Computed values

With SOGGA, we obtain for monoclinic Al4Si4As3P (Cm, No. 8) (remark: doubtful: it includes the strain energy of another functional's geometry) a mixing enthalpy with respect to P3m1 AlSiP and P3m1 AlSiAs of 0.300 meV/atom.